DFT results

c-Si, nearest-neighbor B_Si–Zn_Si pair, charge 0, spin 1/2, about Cs symmetry, nucleus: Si with 3 Si at 2.32 to 2.36 Å and 1 Zn at 2.42 Å, with the most spin, mean of 2 alike / DD-PBE0 on HSE06 geometries (remark: the ground state is unsure; probably depends on the cell's size; the isotropic part lacks core polarization) / ²⁹Si isotropic hf coupling (Axx + Ayy + Azz)/3 -39.8 MHz / ²⁹Si anisotropic hyperfine parameter b (with A∥ = a + 2b) -17.8 MHz